Computed values

According to r2SCAN+rVV10, C8H4Br6 in P21/c has a 2p-projected electron count per C site in the occupied bands of 3.0, a 1s-projected electron count per H site in the occupied bands of 0.7, an occupied H 1s band center relative to the valence band maximum of -5.58 eV, a 4p-projected electron count per Br site in the occupied bands of 5.0 and an occupied Br 4p band center relative to the valence band maximum of -1.89 eV.
At the r²SCAN level, K2 O12 P4 Yb1 in I-4, no. 82 shows a 3p-projected electron count per K site in the occupied bands of 5.7, an occupied K 3p band center relative to the valence band maximum of -16.76 eV, a 5d-projected electron count per Yb site in the occupied bands of 0.8, an occupied Yb 5d band center relative to the valence band maximum of -9.00 eV, a 4f-projected electron count per Yb site in the occupied bands of 13.9 and an occupied Yb 4f band center relative to the valence band maximum of -0.03 eV.
According to r²SCAN, Ba4 Sr5 in P63/mcm, no. 193 has a 5p-projected electron count per Ba site in the occupied bands of 6.0 and an occupied Ba 5p band center relative to the Fermi level of -14.71 eV.
At the r²SCAN level, La1 Mg1 Na1 O6 Po1 in P21/m, no. 11 shows a 2p-projected electron count per O site in the occupied bands of 5.0 and an occupied O 2p band center relative to the valence band maximum of -1.72 eV.
According to r²SCAN, Cs3 O6 Rb2 U1 in C2/m, no. 12 has a 5f-projected electron count per U site in the occupied bands of 2.5, an occupied U 5f band center relative to the Fermi level of -1.55 eV, a 2p-projected electron count per O site in the occupied bands of 4.8 and an occupied O 2p band center relative to the Fermi level of -1.51 eV.
According to r²SCAN, B2 Ge1 La2 O8 in Pbcn, no. 60 has a 4p-projected electron count per Ge site in the occupied bands of 1.0, an occupied Ge 4p band center relative to the valence band maximum of -3.95 eV, a 2p-projected electron count per B site in the occupied bands of 1.0, an occupied B 2p band center relative to the valence band maximum of -4.96 eV, a 2p-projected electron count per O site in the occupied bands of 4.9 and an occupied O 2p band center relative to the valence band maximum of -2.36 eV.
At the r2SCAN+rVV10 level, C10H20N2O8 in Pc, no. 7 shows a 2p-projected electron count per N site in the occupied bands of 3.7 and an occupied N 2p band center relative to the valence band maximum of -6.80 eV.
According to r2SCAN+rVV10, Rh1 Se1 Te2 Y4 in P2/m, no. 10 has a 4d-projected electron count per Y site in the occupied bands of 2.0, an occupied Y 4d band center relative to the Fermi level of -2.87 eV, a 4d-projected electron count per Rh site in the occupied bands of 8.4, an occupied Rh 4d band center relative to the Fermi level of -2.55 eV, a 5s-projected electron count per Te site in the occupied bands of 1.7 and an occupied Te 5s band center relative to the Fermi level of -12.22 eV.
According to r2SCAN+U, Ca2CoNpO6 in P21/c has a 3d-projected electron count per Co site in the occupied bands of 7.1, an occupied Co 3d band center relative to the valence band maximum of -2.52 eV, a 6d-projected electron count per Np site in the occupied bands of 1.7, an occupied Np 6d band center relative to the valence band maximum of -3.78 eV, a 5f-projected electron count per Np site in the occupied bands of 3.6 and an occupied Np 5f band center relative to the valence band maximum of -1.78 eV.
At the r2SCAN+rVV10 level, C2H5IN6PbS in P21/c shows a 2p-projected electron count per N site in the occupied bands of 3.6, an occupied N 2p band center relative to the valence band maximum of -5.96 eV, a 1s-projected electron count per H site in the occupied bands of 0.5, an occupied H 1s band center relative to the valence band maximum of -8.05 eV, a 3p-projected electron count per S site in the occupied bands of 4.3 and an occupied S 3p band center relative to the valence band maximum of -2.17 eV.
At the r2SCAN+rVV10 level, Ba1 Cu2 Sr1 in P-6m2, no. 187 shows a 5p-projected electron count per Ba site in the occupied bands of 6.0, an occupied Ba 5p band center relative to the Fermi level of -14.25 eV, a 3d-projected electron count per Cu site in the occupied bands of 9.9 and an occupied Cu 3d band center relative to the Fermi level of -3.02 eV.
At the r²SCAN level, Ni12Al3Sn in P4/mmm shows a 5p-projected electron count per Sn site in the occupied bands of 2.9 and an occupied Sn 5p band center relative to the Fermi level of -4.70 eV.
According to r2SCAN+rVV10, C14H14N2O4S in P-1, no. 2 has a 2p-projected electron count per N site in the occupied bands of 2.8, an occupied N 2p band center relative to the valence band maximum of -6.64 eV, a 3p-projected electron count per S site in the occupied bands of 1.5 and an occupied S 3p band center relative to the valence band maximum of -7.51 eV.
At the r²SCAN level, ScTi3 in P63/mmc shows a 3d-projected electron count per Sc site in the occupied bands of 2.0, an occupied Sc 3d band center relative to the Fermi level of -1.21 eV, a 3d-projected electron count per Ti site in the occupied bands of 2.9 and an occupied Ti 3d band center relative to the Fermi level of -1.09 eV.
According to r²SCAN, Al8 Rh1 Y2 in P4/mmm, no. 123 has a 4d-projected electron count per Y site in the occupied bands of 2.7, an occupied Y 4d band center relative to the Fermi level of -2.54 eV, a 4d-projected electron count per Rh site in the occupied bands of 8.5, an occupied Rh 4d band center relative to the Fermi level of -3.53 eV, a 3p-projected electron count per Al site in the occupied bands of 2.0 and an occupied Al 3p band center relative to the Fermi level of -3.34 eV.
According to r2SCAN+rVV10, Cu2CdSnTe3Se in Cm has a 5p-projected electron count per Sn site in the occupied bands of 2.2, a 5s-projected electron count per Te site in the occupied bands of 1.8, an occupied Te 5s band center relative to the valence band maximum of -11.75 eV, a 5p-projected electron count per Te site in the occupied bands of 4.6, an occupied Te 5p band center relative to the valence band maximum of -3.20 eV and a 4p-projected electron count per Se site in the occupied bands of 4.8.